Simulation summary

Crystal & Symmetry & Theory & Result \\
\hline
Nb2SiTe4 & P-1, no. 2 & r²SCAN+rVV10 & energy of formation -0.6 eV per atom \\
Sn3ZrO8 & P2, no. 3 & DFT (r2SCAN) & electronic permittivity by r2SCAN 4.30 \\